First-principles data

| formula | symmetry | case | method | remark | E − E(P3m1 order, 6% unlike pairs) [meV atom⁻¹] |
|---|---|---|---|---|---|
| hexagonal ordered MoSe₁.₅Te₀.₅ | P-6m2 | P3m1 site ordering, fraction of unlike pairs = 15% | r2SCAN | doubtful: it includes the strain energy of another functional's geometry | 1.109 |